DFT results

## Ti2TaAlC2 in No. 194
r2SCAN results
rigidity modulus: 134 GPa
modulus of elasticity in tension: 322 GPa

## CaTa2Ru3 in No. 123
r2SCAN results
rigidity modulus: 86 GPa
modulus of elasticity in tension: 216 GPa